DFT results

Formula & Space group & Theory & Calculated E$_g$^dir [eV] \\
\hline
Mg$_2$C$_3$ & Pnnm & HISS & 3.878 \\